Computed values

β-Ga$_{2}$O$_{3}$, Se at the O position (SeO), at the O site with 4 Ga neighbors (average distance 2.01 Å), spin moment 1 μB in the +5 charge state and 0 μB in the +4 charge state / r2SCAN (remark: it has rearranged away from the named sites; one charge is never the lowest (negative U); an unsure charge correction; one charge would lose its carrier to a band; the host also self-traps holes; from an extrapolated curve; such barriers missed their lab check, and real ones can be far lower) / non-radiative hole-capture barrier by Marcus theory, starting from charge state +4: 0.41 eV
amorphous In-Ga-Zn-O (In:Ga:Zn = 1:4:1), Ga atom (bonded to 5 O at 1.86 to 2.07 Å), defect-free quenched configuration #7 / r²SCAN with semicore states (remark: such values missed their lab check; a learned potential made the glass) / ⁷¹Ga quadrupole coupling constant (C_Q): -15.7 MHz
GaAs in F$\bar{4}$3m, C on Ga's site at the Ga core of the Frank partial of vacancy type, (111) stacking fault bounded by a 1/3⟨111⟩ partial running along ⟨110⟩, minimum-energy core found, linear defect density 1 per 16.0 Å / r2SCAN (remark: this method missed its lab check in Si) / binding energy to the dislocation in charge state 0 (positive = attractive): 1.86 eV
α-cristobalite SiO$_{2}$(101) with 4.9 single Si-OH groups per nm², reaction O-Mn(EtCp)* + NH3 → O-Mn(NH2)* + EtCpH (co-reactant's ligand exchange; following O-H* + Mn(EtCp)2 → O-Mn(EtCp)* + EtCpH; the grafted Mn is bonded to one O and one OH of the surface), periodic surface cell, 1.63 nm² / transition-state theory on r²SCAN+rVV10 (remark: this method missed its lab check on barriers; a lower path may exist) / log10[k(400 °C)/s⁻¹], starting from the adsorbed state: 3.1